Computed values

With MACE-MPA-0 (machine-learned potential), we obtain for C5Hf3Nb3 [Cm, no. 8] (-2% biaxial strain in the (100) plane) an average volume per atom of 12.6 Å³ per atom.